DFT results

## the gas-phase dissociative electron attachment e⁻ + WO2Me → WO2 + CH3⁻
PBE0-D3(BJ)//ωB97X-D3(BJ) results
remark: not checked against measurements
0 K thermochemical limit for the reaction: 3.51 eV

## F⁻ formation from gaseous CH2F by electron-induced ion-pair dissociation, leaving CH2⁺
PBE0-D3(BJ)//ωB97X-D3(BJ) results
remark: not checked against measurements
0 K thermochemical limit for the reaction: 12.38 eV

## gas-phase ion-pair process e⁻ + HfCl(OH)2 → HfCl(OH)⁺ + OH⁻ + e⁻
B2GP-PLYP-D3(BJ)//ωB97X-D3(BJ) results
remark: not checked against measurements
0 K thermochemical limit for the reaction: 10.88 eV

## the gas-phase dissociative ionization e⁻ + ZrF4(thf) → ZrF4 + THF⁺ + 2 e⁻, thf: tetrahydrofuran
ωB97M-V//ωB97X-D3(BJ) results
remark: not checked against measurements
0 K thermochemical limit for the reaction: 10.23 eV